| compound | space group | case | method | remark | result |
|---|---|---|---|---|---|
| Ca3MnCuO5 | Imm2 | - | HSE06 hybrid DFT | - | cell volume per atom 12 Å^3/atom |
| CrRh4CuGa2 | P4/mmm | at 5 GPa | DFT (PBEsol) | - | cell volume per atom 13 Å^3/atom |
| titanium zirconium boride (TiZrB₂) | Amm2 | - | DFT (PBEsol) | - | cell volume per atom 12 Å^3/atom |
| strontium orthotitanate | Pbam | - | PET-MAD-S 1.6+D3(BJ) (machine-learned potential) | - | lowest zone-center optical phonon frequency (negative if imaginary) -268.1 cm⁻¹ |
| SnFe3Ge2 | P6/mmm | - | HISS | - | cell volume per atom 17 Å^3/atom |
| TaRuAgNi | Pmmm | - | HSE06 hybrid DFT | doubtful: it includes the strain energy of another functional's geometry | enthalpy of formation 0.0 eV/atom |
| YPt | Cmcm | - | DFT (PBEsol) | - | density of states N(E) averaged over approximately EF ± 0.2 eV 0.689 states/eV per atom; Fermi-surface average of vF 4.710 10⁵ m/s; Drude plasma energy ħω_p averaged over directions 4.986 eV; ρ × λ (directional average) 11.44 10⁻¹⁶ Ω m² |
| Nb-Ir-Al compound Nb₂IrAl₃ | P6₃/mmc | - | DFT (PBEsol) | - | enthalpy of formation -0.6 eV/atom |